Simulation summary

- C10H10CuN2O6P2 (#2): r2SCAN+rVV10 conduction-band effective mass 21.00 m_0
- Al3Ga4AuBa2 (#115): r2SCAN meta-GGA distance between the nearest gold and gallium atoms 2.67 angstrom, distance between the nearest gallium and aluminum atoms 2.67 angstrom, distance between the nearest barium and aluminum atoms 3.47 angstrom